compound; case; theory; remark; total spin population on the Pd atoms [electrons]; total spin population on the Si atoms [electrons]
Si; substitutional Pd dopant, q = -1, S = 1/2, approximately C1 symmetry; r2SCAN on HSE06 geometries; "not the lowest state that a search found; the ground state is unsure"; 0.21; 0.79